Within vdW-DF3-opt1, a Ta substitutional on Ti (Ta_Ti) in a sheet of TiPtSe₄ (1/6 substitution) (remark: doubtful: it includes the strain energy of another functional's geometry) is found to have an energy of substitution of 1.29 eV. A Ge substitutional on Mg (Ge_Mg) in layered hexagonal MgMoN₂ (1/8 substitution) was studied in DFT-r2SCAN, where its energy of substitution equals 4.94 eV. Within PET-OMat-S (machine-learned potential), a K substitutional on Sr (K_Sr) (12-fold site) in Sr₂Ta₂O₇ (strontium pyrotantalate) (space group Cmcm) (1/8 substitution) is found to have an energy of substitution of 3.41 eV. Within DFT (LDA), an In substitutional on Ge (In_Ge) in cristobalite-type germanium oxide (space group P4₁2₁2) (1/8 substitution) (remark: doubtful: it includes the strain energy of another functional's geometry) is found to have an energy of substitution of 3.64 eV. Within DFT-PBEsol, a Zn substitutional on Zr (Zn_Zr) in ZrSiO₄ (zirconium orthosilicate) (space group I4₁/amd) (1/6 substitution) is found to have an energy of substitution of 11.54 eV. A Li substitutional on Ta (Li_Ta) (6-fold site) in TaN (tantalum mononitride) (space group P-62m) (1/18 substitution) was studied in optPBE-vdW (remark: doubtful: it includes the strain energy of another functional's geometry), where its energy of substitution equals 1.20 eV. A Pt substitutional on Si (Pt_Si) in A15 Nb₃Si (space group Pm-3n) (1/8 substitution) was studied in DFT-HSE06, where its energy of substitution equals -0.37 eV. Within SevenNet-0 (machine-learned potential), Co substituting for Ge in FeGe2 (space group I4/mcm) (1 in 16) is found to have an energy of substitution of -0.06 eV. Within DFT-PBEsol, a Cu substitutional on Ag (Cu_Ag) in AgAs₂ (space group P2₁/c) (1/8 substitution) is found to have an energy of substitution of 0.01 eV. A Mg substitutional on Nb (Mg_Nb) (12-fold site) in Nb₃B₂ (space group P4/mbm) (1/18 substitution) was studied in SevenNet-0 (machine-learned potential), where its energy of substitution equals 1.08 eV. Within DFT-HSE06, a Mo substitutional on Nb (Mo_Nb) (site 1 of 2) in Nb₃Ni₅Sb₅ (space group P1) (1/6 substitution) is found to have an energy of substitution of 1.81 eV. Within SCAN+rVV10, an In substitutional on Y (In_Y) in YZrN₂ (space group P4/mmm) (1/8 substitution) (remark: doubtful: it includes the strain energy of another functional's geometry) is found to have an energy of substitution of 4.74 eV. Within DFT-HSE06, a Nb substitutional on Ti (Nb_Ti) (site 2 of 2) in Ti₄GaC₂As (space group P-6m2) (1/16 substitution) is found to have an energy of substitution of 0.21 eV. Within DFT-r2SCAN, a Ga substitutional on In (Ga_In) (12-fold site) in CaZnIn₅ (space group P4/mmm) (1/20 substitution) is found to have an energy of substitution of 0.29 eV. A Pb substitutional on Pt (Pb_Pt) in Ru₃PtPd₂Si₃ (space group Pm) (1/4 substitution) was studied in DFT-r2SCAN, where its energy of substitution equals 3.55 eV. A Pb substitutional on Sn (Pb_Sn) in stannite Cu₂HgSnSe₄ (space group I-42m) (1/5 substitution) was studied in r²SCAN+rVV10, where its energy of substitution equals 0.56 eV. A Li substitutional on Pt (Li_Pt) in fluorite-type platinum dialuminide (space group Fm-3m) (1/16 substitution) was studied in DFT-r2SCAN (remark: doubtful), where its energy of substitution equals 3.62 eV. Within MACE-MPA-0 (machine-learned potential), a W substitutional on Sn (W_Sn) in chalcopyrite cadmium tin diphosphide (space group I-42d) (1/8 substitution) is found to have an energy of substitution of 1.26 eV. Within optPBE-vdW, a Ta substitutional on Nb (Ta_Nb) in TiNbAl₂ (space group P4/mmm) (1/8 substitution) is found to have an energy of substitution of 0.21 eV. Within SevenNet-0 (machine-learned potential), a Zr substitutional on Pd (Zr_Pd) in kotulskite (palladium monotelluride) (space group P6₃/mmc) (1/16 substitution) is found to have an energy of substitution of -1.35 eV. A Ta substitutional on Bi (Ta_Bi) in skippenite (Bi₂Se₂Te) (1/14 substitution) was studied in optB86b-vdW (remark: doubtful: it includes the strain energy of another functional's geometry), where its energy of substitution equals 0.76 eV. Within PET-OMAD-S (machine-learned potential), an Ir substitutional on Ru (Ir_Ru) in Ru₂NiAg (space group Cmmm) (1/18 substitution) is found to have an energy of substitution of -0.26 eV. A Sb substitutional on Mg (Sb_Mg) (site 3 of 3) in ordered Mg₀.₃₇₅Zn₀.₆₂₅O (space group R3m) (1/9 substitution) was studied in DFT-PBEsol, where its energy of substitution equals 5.59 eV. Within r²SCAN+SOC, a Ga substitutional on Pb (Ga_Pb) (site 2 of 7) in Pb₇S₃Se₃Te (space group P1) (1/14 substitution) (remark: doubtful: it includes the strain energy of another functional's geometry) is found to have an energy of substitution of 0.51 eV.